We ran r²SCAN on the (101) surface plane of CsSbClF3 [I-42m, No. 121] (terminated by a half-occupied layer of F, with a half-occupied layer of F and F beneath) and found that its theoretical surface electronic gap is 4.10 eV.

When the (111) surface plane of cubic Laves phase Os2Np (terminated by a half-occupied layer of Np, with 3 Os beneath) is calculated with r²SCAN, the workfunction is 3.40 eV.

We ran HSE06 on the (11-1) surface plane of ZrGe2O6 [C2/c, No. 15] (O-terminated, with Ge beneath, from the bulk band edges) and found that its electron affinity (EA) is 3.39 eV.

We ran r²SCAN on a substitutionally disordered alloy of Co0.5Fe0.5B [Pnma, No. 62] and found that its ΔEf is -0.23 eV atom⁻¹.

When Si_{Al} in sodalite-type Al6Ca4O13 (in the growth that favours it most) is calculated with r2SCAN with HSE06 band edges, the E_form at the VBM (q = +1) is -3.85 eV and the E_form at the VBM (q = 0) is 1.55 eV.

When the (101) surface of Pr2Ni2Sn [Immm] (ending in half a plane of Sn over Pr) is calculated with r²SCAN, the scalar surface stress ½ Tr f (positive if tensile) is 1.5 N/m.

We ran r²SCAN on C on O's site next to interstitial Cu in monoclinic HfO2 [P21/c] (remark: the host may rearrange around C_O–Cu_i(+4); a level of C_O–Cu_i may be missing) and found that its metastable charge-state transition level (4+/3+) referenced to the VBM is 1.56 eV.

When H_{i} in anti-Ruddlesden–Popper Bi2Ca4O (in the growth that favours it most) is calculated with r2SCAN+rVV10 with HSE06 band edges, the formation energy (EF = Eg/2) is 1.26 eV.

When Al2CS [I-42d, No. 122] is calculated with r2SCAN with HSE06 band edges, the p-type doping limit above the VBM is 1.15 eV and the n-type Fermi-level limit below the conduction band edge is -0.78 eV.

We ran r²SCAN on the (010) surface of LaBN2 [P-1] (ending in N over B) and found that its energy of occupied surface states above the valence band maximum is 0.87 eV, its onset of empty surface states below the bulk CB edge is 0.18 eV and its scalar surface stress ½ Tr f (positive if tensile) is -0.8 N/m.

When Mo on As's site in AuAsO4 [C2/c] is calculated with r2SCAN with HSE06 band edges, the ZPL energy for hole capture by the 0 charge state is 2.08 eV, the relaxation energy for hole capture in charge state 0 is 0.28 eV, the mean phonon energy of the q → q + 1 hole-capture transition with q = 0 is 80 meV, the lower limit of the Huang-Rhys parameter for hole capture at q = 0 is 3.5, the classical barrier height Eb for nonradiative h⁺ capture at q = 0 is 2.84 eV and the luminescence band maximum for radiative capture of a hole by the defect with charge 0 is 1.80 eV.

We ran r2SCAN+rVV10 with HSE06 band edges on V_{W} in WSeS [P-6m2, No. 187] (site 1d at 1/3 2/3 0.5) and found that its ZPL energy for hole capture by the -1 charge state is 0.78 eV, its relaxation energy for hole capture in charge state -1 is 0.07 eV, its luminescence band maximum for radiative capture of a hole by the defect with charge -1 is 0.71 eV and its FWHM at 300 K of the luminescence from hole capture by a centre of charge -1 is 0.15 eV.